Calculated properties

When one impact of a neutral 50 eV Ar atom on α-quartz SiO2(0001) with 9.7 geminal silanols per nm², Cl-substituted at 6.3 OH sites per nm² (normally incident, aim offset 0.1 Å from the highest Si atom, line passing Cl (2.7 Å above the top) at 1.97 Å and H (1.7 Å above the top) at 1.32 Å, slab 0 K, depth origin at the host's highest atom, increasing downward, negative above) is calculated with r2SCAN molecular dynamics (remark: the total energy wasn't well conserved; one trajectory, not a mean), the kinetic energy of the projectile (at 26.5 fs) is 45.39 eV, the kinetic energy of the projectile (at 30.9 fs) is 40.80 eV, the kinetic energy of the projectile (at 39.8 fs) is 12.42 eV, the kinetic energy of the projectile (at 87.7 fs) is 0.25 eV, the kinetic energy of the projectile (at 209 fs) is 0.36 eV and the kinetic energy of the projectile (at 331 fs) is 0.40 eV.
When one impact of a neutral 25 eV Ar atom on clean Ru(0001) surface (θ = 0° from the surface normal, impact parameter b = 0.77 Å (Ru, top layer) and 1.30 Å (Ru, depth 2.0 Å), T_slab = 0 K, depth = 0 at the topmost host atom, negative above) is calculated with r2SCAN molecular dynamics (remark: one trajectory, not a mean), the kinetic energy of the projectile (at 37.7 fs) is 7.57 eV, the kinetic energy of the projectile (at 48.3 fs) is 8.47 eV, the kinetic energy of the projectile (at 67 fs) is 11.16 eV, the kinetic energy of the projectile (at 75.8 fs) is 11.40 eV, the kinetic energy of the projectile (at 84.5 fs) is 11.48 eV and the kinetic energy of the projectile (at 102 fs) is 11.49 eV.